First-principles data

Compound	Symmetry	Method	Density of states within about 0.2 eV of the Fermi level [states/eV per atom]
TiNbGe2Si2	C2	revPBE	0.293